At the r²SCAN on HSE06 geometries level, Cr on Si's site in 4H-SiC [P63mc] (4H polytype, charge -2, spin 2, on the quasi-cubic site of Si, about C3v symmetry, nucleus: Cr with 4 C at 2.05 to 2.07 Å, part of the defect and with the most spin) (remark: transition-metal guests' couplings missed their lab check; the orbital term is left out, and may be large; in a test radical the isotropic part was over 25% off the all-electron value) shows an isotropic component of the chromium-53 hyperfine tensor of 8.37 MHz and a ⁵³Cr dipolar hyperfine coupling A_dip (A∥ = A_iso + 2A_dip) of 4.56 MHz.
According to DD-PBE0 on HSE06 geometries, Cr on In's site in bixbyite In2O3 [Ia-3] (charge 0, spin 3/2, on the In site with 6 O at a mean 2.18 Å, about S6 symmetry, nucleus: Cr with 6 O at 2.05 Å, part of the defect and with the most spin) (remark: transition-metal guests' couplings missed their lab check; the orbital term is left out, and may be large) has an isotropic component of the chromium-53 hyperfine tensor of 29.3 MHz and a ⁵³Cr dipolar hyperfine coupling A_dip (A∥ = A_iso + 2A_dip) of -1.60 MHz.
At the DD-PBE0 on HSE06 geometries level, a Cr-for-Ga substitution (Cr_Ga) in monoclinic gallia (charge 0, spin 3/2, on the Ga site with 6 O at a mean 2.00 Å, about Cs symmetry, nucleus: Cr with 6 O at 1.96 to 2.04 Å, part of the defect and with the most spin) (remark: transition-metal guests' couplings missed their lab check; the orbital term is left out, and may be large) shows an isotropic component of the chromium-53 hyperfine tensor of 30.7 MHz and a ⁵³Cr dipolar hyperfine coupling A_dip (A∥ = A_iso + 2A_dip) of -0.86 MHz.
According to HSE06, a Cr-for-Si substitution (Cr_Si) in low quartz (silicon dioxide) (charge -1, spin 3/2, about C2 symmetry, nucleus: Cr with 4 O at 1.83 to 1.85 Å, part of the defect and with the most spin) (remark: transition-metal guests' couplings missed their lab check; the orbital term is left out, and may be large) has an isotropic component of the chromium-53 hyperfine tensor of 27.6 MHz and a ⁵³Cr dipolar hyperfine coupling A_dip (A∥ = A_iso + 2A_dip) of 4.40 MHz.